1. vacuum-separated Hf₀.₅Zr₀.₅O₂ (111) slab containing 5 cation planes and constructed from the non-centrosymmetric orthorhombic structure (space group Pca2_1), polar axis along c, alternating Hf and Zr planes, 1 NH₃ adsorbed per 45 Å² surface cell on each side: r²SCAN+rVV10 (remark: not checked against measurements) mean bond length of NH3 bound to 1 cation (at the polarization's positive face) 2.32 Å, mean Bader charge of NH3 bound to 1 cation (at the polarization's positive face) 0.07 e, mean bond length of O bound to 2 cations (at the polarization's positive face) 2.05 Å, mean Bader charge of O bound to 2 cations (at the polarization's positive face) -1.31 e, mean bond length of O bound to 3 cations (at the polarization's positive face) 2.13 Å, mean Bader charge of O bound to 3 cations (at the polarization's positive face) -1.33 e